Computed values

Formula; Symmetry; Case; Functional; Remark; Result
Cs2IrOCl5; Cmcm, orthorhombic; neutral chlorine self-interstitial, cell size N_atoms = 36; RS-DDH; -; "theoretical gap between filled and empty levels 2.958 eV; net spin moment of the cell 7 μB; largest spin moment on one atom 0.863 μB"
NbFe4B2; Cmmm; (100) surface, 6.7 Å film; DFT (PBEsol); -; theoretical band gap 0.00 eV
ScAl2N3; P3m1; neutral N vacancy (site 4 of 6), 48-atom cell; DFT-LDA; doubtful; "net spin moment of the cell 0.112 μB; largest spin moment on one atom 0.028 μB"
Rh3Si; I4/mcm, tetragonal; substitutional aluminum on the silicon site, 1 in every 8 substituted; DFT (PBEsol); -; density of states within about 0.4 eV of the Fermi level 0.873 states/eV per atom
CaMg8Al4; C2/m, monoclinic; neutral vacancy on the magnesium sublattice (12-fold site), cell size N_atoms = 26; r2SCAN meta-GGA; -; "mean outward shift of the defect site's first shell of neighbours -0.040 Å; largest shift of a host atom 0.201 Å"
Ga2Te5; I4/m, tetragonal; substitutional chlorine on the gallium site, 1 in every 8 substituted; DFT (PBEsol); -; "lattice constant a 7.852 Å; lattice constant c 6.908 Å; mean distance from the doped site to its 4 nearest neighbours 3.094 Å; change in volume per atom 0.768 %"
V3W5; P4/mmm; -; GAM; doubtful: it includes the strain energy of another functional's geometry; formation energy -0.05 eV per atom
K2Sc2Bi2Se; I4/mmm; Cl substituting for Se, 1 in 5; DFT (PBEsol); -; density of states within about 0.4 eV of the Fermi level 0.340 states/eV per atom
CaY2Cu6 (10-10) surface; P6/mmm, hexagonal; film thickness 6.3 Å; SG4; doubtful; density of states within about 0.2 eV of the Fermi level 0.746 states/eV per atom
Ag2SbTe2Se (010) surface; Cmc21, orthorhombic; film thickness 10.8 Å; TM; -; work function 4.77 eV
GeHfO3; R3m, rhombohedral; -; SevenNet-0 (machine-learned potential); without LO-TO splitting; highest zone-center phonon 593 cm⁻¹
Pt9CuZn2; P4/mmm, tetragonal; neutral copper on the platinum site (site 1 of 4), cell size N_atoms = 48; r2SCAN meta-GGA; -; density of states within about 0.4 eV of the Fermi level 0.739 states/eV per atom
V2Pd; Fd-3m, cubic; neutral nitrogen interstitial, cell size N_atoms = 24; AM05; -; density of states within about 0.4 eV of the Fermi level 0.945 states/eV per atom
Sc3Pt2 (10-10) surface; P-3m1, trigonal; film thickness 15.7 Å; HSE06 hybrid DFT; doubtful: it includes the strain energy of another functional's geometry; surface energy 1.82 J/m²
Li2InGaS4; I-4, tetragonal; substitutional lead on the gallium site, 1 in every 4 substituted; r2SCAN meta-GGA; doubtful; "net spin moment of the cell 0.111 μB; largest spin moment on one atom 0.018 μB"
CsMg3CdAs3; Pmm2; neutral Mg-on-Cd antisite, 32-atom cell, from the pure elements; SCAN; doubtful: it includes the strain energy of another functional's geometry; formation energy -0.89 eV
Ba2TaS2Se2 (100) surface; I4/mmm, tetragonal; film thickness 7.2 Å; HSEsol; -; density of states within about 0.2 eV of the Fermi level 0.243 states/eV per atom
YScGe2 (010) surface; Pmc21, orthorhombic; film thickness 5.6 Å; BLYP; doubtful: it includes the strain energy of another functional's geometry; surface energy 1.04 J/m²
Pd2Sn; P-62m; -; r2SCAN meta-GGA; -; "lattice constant a 7.402 Å; lattice constant c 3.222 Å"
Ca3ZnO4; Pmn21; neutral O vacancy (site 2 of 3), 32-atom cell; HSE06 hybrid DFT; -; "mean outward shift of the defect site's first shell of neighbours -0.028 Å; largest shift of a host atom 0.241 Å"
TiRh2; Pnma; (001) surface, 15.6 Å film; HSE12s; -; work function 4.38 eV
Ta3TiVC5 (110) surface; I4mm, tetragonal; film thickness 6.6 Å; PET-OMAD-S (machine-learned potential); -; surface energy 1.67 J/m²
PdRh2S4; I41/amd, tetragonal; neutral sulfur on the rhodium site, cell size N_atoms = 28; r2SCAN meta-GGA; -; "mean outward shift of the defect site's first shell of neighbours 0.015 Å; largest shift of a host atom 0.062 Å"
In3AlSb4; Pm, monoclinic; neutral indium on the aluminum site, cell size N_atoms = 32; evGW0@r2SCAN; -; "theoretical widest gap near the Fermi level 0.627 eV; theoretical gap between filled and empty levels 0.627 eV"
MgCu2Zn4 (100) surface; I4/mmm, tetragonal; film thickness 9.5 Å; DFT (PBEsol); -; surface energy 1.32 J/m²
Ga2SeS; Cm, monoclinic; sheet, 2 ML; HSE06+D3; -; cleavage energy 0.20 J/m²
Ir3Si; I4/mcm; Ta substituting for Ir (13-fold site), 1 in 24; TASK; -; density of states within about 0.4 eV of the Fermi level 0.472 states/eV per atom
Al8SiCN4S2; Amm2, orthorhombic; -; HSE06 hybrid DFT; doubtful: it includes the strain energy of another functional's geometry; formation energy -0.76 eV per atom
Cd4SnS5 (001) surface; I4/mmm, tetragonal; film thickness 13.6 Å; rev-vdW-DF2; -; density of states within about 0.2 eV of the Fermi level 0.130 states/eV per atom
AgCu2Cl4; P-42m, tetragonal; substitutional cadmium on the copper site, 1 in every 8 substituted; HSE06 hybrid DFT; doubtful: it includes the strain energy of another functional's geometry; substitution energy -2.08 eV
CaAu2Si2 (100) surface; I4/mmm, tetragonal; film thickness 12.9 Å; DFT (PBEsol); -; density of states within about 0.2 eV of the Fermi level 0.395 states/eV per atom
LiLa2FeO6; R-3, rhombohedral; substitutional germanium on the oxygen site, 1 in every 24 substituted; mBEEF; not the ground state; "net spin moment of the cell 14 μB; largest spin moment on one atom 3.244 μB"